Within HSE06, La on Hf's site next to Lu on Hf's site in monoclinic HfO2 (space group P21/c) (charge -1, spin 1/2, about C1 symmetry, nucleus: Hf with 7 O at 2.03 to 2.30 Å, 3.97 Å from the atom with the most spin) (remark: this charge is never the stable one; the isotropic part lacks core polarization) is found to have a ¹⁷⁷Hf A-tensor eigenvalue of smallest magnitude of 3.45 MHz, a ¹⁷⁷Hf HFC principal value Aii (second largest in magnitude) of 3.53 MHz and a principal component of A(¹⁷⁷Hf) with the largest absolute value of 12.9 MHz.